r2SCAN+rVV10 predicts that one Zn adatom at the A step of Ru(0001), the step with a square microfacet (remark: this method missed its lab check on barriers; the program warned about an electronic state; the slab's magnetism may be an artefact) has a hopping barrier for interlayer transport down the step, measured from the upper-edge site of 0.231 eV.